Simulation summary

compound & space group & case & functional & result \\
\hline
rhombohedral TeSe₂ & R3̄m, No. 166 & - & RPA@r²SCAN & energy relative to the C2 structure 78.18 meV/atom \\
hexagonal ZnLuMg & P6̄2m, No. 189 & - & DFT-LDA & formation energy -0.23 eV per atom \\
tetragonal In₂Cu₂Ag₂TiZr & P4̄m2, No. 115 & on the lattice of ZrTiPd2Cu2In2 & DFT (r2SCAN) & resistivity from phonons at 300 K (in the basal plane) 21.94 μΩ cm; resistivity from phonons at 300 K (along c) 20.49 μΩ cm; electron-phonon coupling constant λ 0.322; electrons' mean free path at 300 K 6.604 nm \\
KTlH2Br4 & I422 & - & hybrid DFT (HSE06) & calculated band gap 4.66 eV \\